First-principles data

HSE06 gives HgGaAlTe2Se2 in C2 (remark: doubtful: it includes the strain energy of another functional's geometry) a mixing energy relative to HgGaAlTe$_{4}$ and HgGaAlSe$_{4}$ in the I$\bar{4}$ structure of 8.726 meV/atom.